Computed values

At the HSE06 ΔSCF level, a Si atom (bonded to 3 O at 1.61 to 1.63 Å and 1 Si at 2.46 Å; 1.5 Å from the defect's centre; 3.6 Å into the amorphous SiO2 from the interface at the C face (000-1) of 4H-SiC) at an O vacancy (charge 0; 2.3 Å into the amorphous SiO2 from the interface at the C face (000-1) of 4H-SiC) in a stack of 4H-SiC substrate with its polar faces covered by nitrided SiO₂ (remark: atoms' shifts narrowly missed their lab check; one small model of the interface; the frozen core made Si's shifts 12% too large in test molecules; includes this model's interface dipole) shows a Si 2p BE shift (reference: mean peak position inside defect-free 4H-SiC) of 1.70 eV.